Calculated properties

crystal & symmetry & case & theory & CO adsorption energy (r2SCAN) [eV] \\
\hline
TaPt3 & P21/m & (100) surface & r²SCAN & -1.55 \\